First-principles data

crystal & symmetry & case & functional & result & lab value \\
\hline
Zr$_2$NSe & P4/mmm & - & SevenNet-0 (machine-learned potential) & lowest zone-center optical phonon frequency (negative if imaginary) -219.7 1/cm & - \\
InLaN$_2$ & P4/mmm & - & r2SCAN & mean atomic volume 16.0 A^3/atom & - \\
MoS2 & - & sheet & PBE & lowest zone-center optical phonon frequency (negative if imaginary) 276.1 1/cm & - \\
K2BiAsSnS6 & P3 & +2% biaxial strain in the (0001) plane & HSE06@PBE & theoretical E$_{gap}$ 1.74 eV & - \\
Pb$_2$K$_2$CS & P3m1 & - & LDA & mean atomic volume 25.0 A^3/atom & - \\
ordered Ge$_{0.5}$Si$_{0.5}$O$_2$ & P2$_1$ & +3% uniaxial deformation along [100], cell otherwise fixed & HSE06@PBE & theoretical direct gap E$_g$,dir 5.877 eV & - \\
As$_2$AlB$_3$N$_6$ & P3m1 & under an applied pressure of 4 GPa & r²SCAN+D3(BJ) & dilatation ΔV/V -6.639 % & - \\
ilmenite-type zinc metagermanate & - & +2% strain applied along the [1$\bar{1}$00] axis & PBE & lattice parameter c 14.07 Å; mass per unit volume 5.920 g/cm3; average nearest-neighbor distance 1.923 Å; d$_{min}$(O–first shell) 1.892 Å; first-shell O bond distance (max.) 2.038 Å; strain averaged over the two transverse directions -0.550 % & ZnGeO3 (ilmenite type, high-pressure phase, R-3): a = 4.957, c = 13.86 Å \\